Computed values

According to TASK, a near-interface V_Si for SiO$_2$ on polar-face 4H-SiC (model 3) (depth 5.8 Å in 4H-SiC from interface 1, Si-face (0001) 4H-SiC/SiO$_2$, 4-fold C-coordinated site) (remark: one site in one model; the same calculation in HSE06 missed its lab check) has an effective U for charge state -2 of 0.48 eV and an effective U for charge state -3 of 0.50 eV.
At the PBEsol ΔSCF on HSE06 geometries level, an O atom (bonded to 3 Zr at 2.00 to 2.22 Å; 2.2 Å from the defect's centre; 5.2 Å into the amorphous Hf0.5Zr0.5O2 from the interface) at an O vacancy (charge -2; 5.6 Å into the amorphous Hf0.5Zr0.5O2 from the interface) in a stack of amorphous Hf0.5Zr0.5O2 on amorphous SiO2 (remark: atoms' shifts narrowly missed their lab check; one small model of the interface; includes a wider rearrangement of the stack) shows an O 1s core-electron binding energy shift (ΔCEBE), zeroed at the interior average of the amorphous Hf$_{0.5}$Zr$_{0.5}$O$_2$ film without the defect of -0.53 eV, an initial-state (IS) core-level shift ΔE$_{IS}$ of O 1s, with the mean binding energy inside the defect-free amorphous Hf$_{0.5}$Zr$_{0.5}$O$_2$ taken as zero of -0.37 eV and an O 1s binding energy shift arising from final-state effects, relative to the average line inside the amorphous Hf$_{0.5}$Zr$_{0.5}$O$_2$ in the absence of the defect of -0.16 eV.
According to harmonic transition-state theory on r²SCAN+rVV10//rev-vdW-DF2, H transfer to the surface (Si$_3$H$_8$* → SiH$_3$SiHSiH$_3$* + H*) on the Si-terminated NiSi$_2$(111) slab with a preadsorbed Ni layer of 15.6 atoms nm⁻² (surface cell area 1.15 nm²) (remark: the same calculation in rev-vdW-DF2 missed its lab check on clean surfaces' barriers; an adsorbate has partly split; it may split as it lands; the barrier may be far too high, as the path may not begin at the reactant's lowest pose) has a log10 of the forward rate constant in s⁻¹ at 200 °C of 7.3, a log10 of the forward rate constant in s⁻¹ at 300 °C of 8.4 and a log10 of the forward rate constant in s⁻¹ at 400 °C of 9.2.
At the TASK level, a V_In–2H complex near the a-Al$_2$O$_3$/bixbyite In$_2$O$_3$(001) interface (distance to interface 1: 3.7 Å, bixbyite In$_2$O$_3$ side) (remark: one site in one model; shallow levels aren't counted) shows a most stable charge state for E$_F$ at the bixbyite In$_2$O$_3$ VBM of 2 e and an energetically favored defect charge for a Fermi energy at the bottom of the bixbyite In$_2$O$_3$ conduction band of -1 e.
According to RPBE + transition-state theory with a kT/h prefactor, a germanium dangling bond back-bonded to three germanium atoms near the interface of GeO$_2$ with Ge(001) (0.9 Å into the Ge from interface 1, total charge 0, reaction: Ge• + H2O → Ge-OH + H) (remark: one path at one site in one model; the bonds that change differ from those named; the released atom ends up bonded, not free; may include a change elsewhere in the stack; not checked against measurements) has a log10 k$_r$ (s⁻¹, ZPE-corrected, T = 125 °C) of 10.9 and a log10 k$_r$ (s⁻¹, ZPE-corrected, T = 400 °C) of 12.0.
At the r²SCAN on HSE06 geometries level, a pair made of a P-on-Si substitution and a Hf-on-Si substitution ($\mathrm{P_{Si}}$–$\mathrm{Hf_{Si}}$) in beta-Si$_3$N$_4$ (charge 0, spin 1/2, about C1 symmetry, nucleus: Si with 4 N at 1.66 to 1.74 Å, 3.05 Å from the atom with the most spin) (remark: this charge is never the stable one) shows a net spin within the atom's Voronoi cell of 0.011 electrons.
According to rev-vdW-DF2//r²SCAN+rVV10, the reaction Co* + 2 HCl(g) + 2 pyridine(g) → Co vacancy holding 2 H + CoCl2(py)2(g) (py = pyridine) at a top Co atom (originally bonded to 5 O) on CoO(100) at zero adsorbate coverage (1.42 nm² surface cell) (remark: not checked against measurements; a structure isn't fully relaxed; its electronic state is in doubt) has a net reaction energy per atom removed of -3.00 eV.
According to r²SCAN-D4//ωB97X-D3(BJ), the gas-phase reaction W(NH$_2$)Br$_4$ + NH$_3$ → W(NH$_2$)$_2$Br$_3$ + HBr (remark: the same calculation in ωB97M-V missed its lab check on transition metals' reaction enthalpies; strong spin-orbit coupling is left out) has a reaction enthalpy ΔH$_r$ (298 K) of 19.3 kJ mol⁻¹.
At the B2GP-PLYP-D3(BJ)//ωB97X-D3(BJ) level, the gas-phase ion-pair formation e⁻ + Ti(NMe2)3(SMe) → Ti(NMe2)2(SMe)⁻ + NMe2⁺ (rearranged) + e⁻ (remark: not checked against measurements) shows a thermochemical reaction threshold ΔE(0 K) of 9.02 eV.
At the HSE06-D3(BJ)//r²SCAN+rVV10 level, the reaction CBr4(g) → CBr3* + Br* (dissociative adsorption; CBr3 goes to the Sb atom and Br to the In atom) at two bonded surface atoms (bare In and bare Sb) on bare InSb(110) (1.80 nm² surface cell) (remark: r2SCAN+rVV10 missed its lab check on barriers; its electronic state is in doubt) shows an activation barrier, largest rise from a minimum to a saddle of 0.66 eV, a TS energy vs. separated reactants of -0.16 eV and a reverse barrier height E$_b$,rev of 2.37 eV.
At the PBE0-D3(BJ)/SMD//B3LYP-D4 level, the aqueous cleavage of the B-O bond of BF2-OSi(OH)3 (a cluster model of borosilicate glass) by F⁻ with NH4⁺ (3 additional explicit water molecules, 1 M preassociated etchant, associative pathway) (remark: this method missed its lab check; no saddle was found, so a constrained structure stands in for it; in ωB97M-V/SMD it lies below a neighboring minimum, so is no barrier from that side) shows a G(TS1) − ΣG(isolated reactants) at 25 °C (B–O bond formation and 2 H transfers) of 5.9 kJ mol⁻¹.
According to ωB97M-V/C-PCM//B3LYP-D4, Si–Si bond breaking by HF attack on SiH$_2$(SiH$_3$)-SiH$_3$ in water (cluster model for Si) (with 4 extra water molecules treated explicitly, 1 mol L⁻¹ etchant, direct pathway involving no adduct) (remark: this method missed its lab check) has a ΔG of the reactant complex vs. separated reactants (25 °C) of 37.8 kJ mol⁻¹, a Gibbs free energy of the transition state (Si–F formation, Si–Si cleavage and 3 H transfers) relative to the separated reactants at 25 °C of 117.6 kJ mol⁻¹ and a relative free energy of the product complex (PC) at 25 °C, with the sum of the isolated reactants set to zero of -42.9 kJ mol⁻¹.